DFT results

At the HSE06 ΔSCF on r2SCAN+rVV10 geometries level, an O atom (in C4H13HfN2O; bonded to H and Hf, and to Zr of the surface) of the adsorbed product of the step O-Hf(NMe2)3* + H2O → O-Hf(NMe2)2(OH)* + HNMe2 (earlier: Hf(NMe2)4 binds at O-H and loses NMe2 as HNMe2) on hydroxylated m-ZrO2(-111) at a bridging OH coverage of 4.5 nm⁻² (coverage 0.75 per nm²) (remark: not checked against measurements; the product may have lower forms) shows an O 1s XPS peak shift in binding energy, referenced to O with 2 bonded H neighbours in H2O vapour of -3.04 eV.